{"formula": "InGa4Al2As7 (indium gallium aluminum arsenide)", "sg": "R3m, No. 160", "case": "neutral aluminum antisite on the gallium site (site 4 of 4), supercell of 42 atoms", "xc": "PBE0", "calculated widest gap near the Fermi level [eV]": 1.776, "calculated gap between filled and empty levels [eV]": 1.776}